Calculated properties

RP-type layered perovskite Ba$_4$Hf$_3$O$_{10}$, (001) film strained biaxially by +2%, Cmce (formerly Cmca), ideal RP cell axes, a ≤ b
functional: DFT (LDA)
remark: the same calculation in PBEsol on the r2SCAN+rVV10 structure missed its lab check; functionals give different space groups
ε$_∞$ along a: 4.57
ε^∞_bb: 4.57
optical dielectric constant along the c axis: 4.63

hydroxylated ($\bar{1}$11) face of monoclinic-phase HfO$_2$ bearing 2.3 terminal and 2.3 bridging OH groups per square nanometer, Br atom (bonded to Hf of the surface; accepting an H bond from O) of reacted SiBr4 (split into Br3Si (on Hf and O) and Br (on Hf)), areal coverage of 0.76 per square nanometer
functional: HSE06 ΔSCF on r2SCAN+rVV10 geometries
remark: not checked against measurements; other products may be lower
Br 3d5/2 core-level shift (CLS) from the line of Br bound to Si in gas-phase SiBr$_4$: -3.56 eV